First-principles data

We ran r2SCAN+rVV10 on gallium-doped Hf0.75Zr0.25O2, antipolar orthorhombic phase (Pbca), 12.5% of cation sites doped, 3.12% of oxygen sites vacant as compensation (fully relaxed, single Hf21Zr7Ga4O62 SQS) and found that its effective number of nearest neighbors of O is 3.4 and its average length of bonds to O is 2.109 Å.
We ran ωB97M-V/SMD//B3LYP-D4 on the splitting of Ge(OH)3-OSiH3 (model cluster for the oxide of SiGe) at its Ge–O bond with OH⁻ as the etchant in aqueous medium (without additional explicit water molecules, etchant 1 mol L⁻¹, associative route) (remark: this method missed its lab check; with so few waters the separated reactants lie too high, so the etchant seems too reactive) and found that its Gibbs energy change ΔG for forming the prereaction complex from the separated reactants at 25 °C is -52.7 kJ/mol, its relative Gibbs energy of TS1 (Ge-O bond forming and H transfer, 25 °C, separated reactants taken as zero) is -10.7 kJ/mol, its ΔG(INT) vs. separated reactants (adduct, 25 °C) is -77.4 kJ/mol, its free energy of the second transition state (Ge–O bond breaking) relative to the isolated reactants at 25 °C is -39.0 kJ/mol and its G_rel of the product complex (25 °C, reference: infinitely separated reactants) is -49.1 kJ/mol.
When an Al–Al defect pair (AlSn–AlSn) in rutile SnO2 in #136 (charge -1, spin 1/2, about Cs symmetry, nucleus: Sn with 6 O at 2.05 to 2.10 Å, 4.69 Å from the atom with the most spin, mean of 2 alike) is calculated with DD-PBE0 on HSE06 geometries (remark: the isotropic part lacks core polarization), the isotropic ¹¹⁹Sn hyperfine coupling constant A_iso is 12.2 MHz and the anisotropic part (A∥ − a)/2 of the ¹¹⁹Sn hyperfine interaction is -1.19 MHz.
When Lu on Hf's site next to S on O's site in monoclinic HfO2 in P21/c (charge +1, on the O site with 3 Hf at 2.04 to 2.14 Å) is calculated with r²SCAN (remark: such values missed their lab check, which had only other elements), the initial-state Hf 4f core-level binding-energy shift relative to the perfect crystal (single atom 2.6 Å from the defect center, lower value of the 2 inequivalent sites at that distance) is 0.19 eV, the initial-state Hf 4f core-level binding energy shift relative to the pristine crystal for an atom 2.6 Å from the defect center (higher value of 2 inequivalent site types at that distance) is 0.27 eV, the initial-state chemical shift of the hafnium 4f binding energy for one atom 3.4 Å from the centre of the defect, referenced to the perfect lattice is 0.24 eV and the initial-state chemical shift of the hafnium 4f binding energy for one atom 4.0 Å from the centre of the defect, referenced to the perfect lattice is 0.43 eV.
When a Ce-for-Zn substitution (CeZn) in ZnO (charge state +2, free-carrier scattering neglected, defect concentration 1 × 10²⁰ cm⁻³, directionally averaged) is calculated with r2SCAN + T-matrix and Boltzmann transport (remark: this method missed its lab check on dopants that give free carriers; the defect's scattering is probably a little low), the κ_lat at room temperature with the defect modeled as a pure force-constant perturbation is 25.4 W/(m·K).
We ran r2SCAN+rVV10 on the etch step *PdF + *F → PdF2(g) (the Pd is an adatom, and takes F from the terrace) on Pd(111) + 1.0 F nm⁻² (terrace) (cell area 1.05 nm²) (remark: not checked against measurements; r2SCAN+rVV10's magnetism here may be an artefact) and found that its reaction energy excluding product desorption is -0.70 eV.
When the complex between the products Ni(CH2CHCH2)(CH3S) and CH3CHCH2 of the gas-phase Ni(CH2CHCH2)2 + CH3SH protolysis (S = 0) is calculated with ωB97X-D3(BJ), the d(Ni–C) for the bond broken by the reaction is 2.10 Å, the Mayer bond order of the Ni–C bond broken in the reaction is 0.93, the d(H–S) for the bond broken by the reaction is 4.06 Å, the Mayer bond order of the H–S bond broken in the reaction is 0.00, the nickel–sulfur distance for the bond that the reaction forms is 2.16 Å and the Ni-S MBO (bond formed on reaction) is 0.90.
When an S vacancy near the interface of amorphous HfO2 on monolayer MoS2 (1.5 Å into the monolayer MoS2 from interface 2, total charge +1, reaction: H in the S vacancy → the vacancy + H on a nearby anion) is calculated with HSE06+D3(BJ) (remark: one path at one site in one model; the products have a lower arrangement; not checked against measurements), the reverse reaction barrier is 2.52 eV and the EFS − EIS is -0.81 eV.